orthorhombic CsAuHgO$_2$ (space group Cmme, No. 67) by r2SCAN (remark: doubtful) → hole mass (harmonic mean over directions) 2.113 m_e
monoclinic CH$_7$P$_7$O$_4$ (space group Pc, No. 7), at 4.5 GPa by HSEsol (remark: doubtful) → hole mass (harmonic mean over directions) 1.184 m_e
cubic Rb$_3$VTe$_4$ (space group I$\bar{4}$3m, No. 217) by vdW-DF3-opt2 → hole mass (harmonic mean over directions) 0.691 m_e
orthorhombic Li$_2$O (space group Pnma, No. 62), +1.5% strain along the [001] axis, no transverse cell relaxation by r2SCAN (remark: doubtful) → hole mass (harmonic mean over directions) 1.575 m_e
rhombohedral In$_2$GaAlSb$_4$ (space group R3m, No. 160) by LAK (remark: doubtful: the gap is so narrow that the bands may be inverted) → hole mass (harmonic mean over directions) 0.075 m_e
InAl5Sb6 (space group Pm), +1% biaxial strain in the (001) plane, other dimensions held by PBEsol → hole mass (harmonic mean over directions) 0.148 m_e, energy relative to the unstrained cell 2.437 meV/atom, mean in-plane stress, positive in tension 1.245 GPa
monoclinic Ag$_2$HgSiSeTe$_3$ (space group Cm, No. 8) by r2SCAN → hole mass (harmonic mean over directions) 0.184 m_e, shear modulus (Hill average) 11.42 GPa, Young's modulus (Hill average) 30.92 GPa, Poisson's ratio (Hill average) 0.354, longitudinal speed of sound in a polycrystal 2.841 km/s
KAu2P (space group I-42d), +0.75% biaxial strain in the (001) plane by vdW-DF-C09 → hole mass (harmonic mean over directions) 0.319 m_e
tetragonal CsBaP (space group P4/nmm, No. 129) by mBEEF (remark: doubtful) → hole mass (harmonic mean over directions) 1.323 m_e
rhombohedral ordered GaP$_{0.75}$As$_{0.25}$ (space group R3m, No. 160) by r2SCAN → hole mass (harmonic mean over directions) 0.211 m_e
rhombohedral Cd$_2$Zn$_3$SSe$_4$ (space group R3m, No. 160) by PBEsol → hole mass (harmonic mean over directions) 0.268 m_e
monoclinic AuAsSe$_4$ (space group C2/c, No. 15) by PBEsol → hole mass (harmonic mean over directions) 0.571 m_e
As4SO7 (space group P-1), at 4.5 GPa by r2SCAN+D3(BJ) (remark: doubtful) → hole mass (harmonic mean over directions) 1.054 m_e
trigonal ZnCd$_3$STe$_3$ (space group P3m1, No. 156) by r2SCAN → hole mass (harmonic mean over directions) 0.234 m_e
Hf3ZrO8 (space group P-4m2) by PBEsol (remark: doubtful) → hole mass (harmonic mean over directions) 1.256 m_e
trigonal SrTlO$_6$I (space group P312, No. 149) by LDA (remark: doubtful) → hole mass (harmonic mean over directions) 5.795 m_e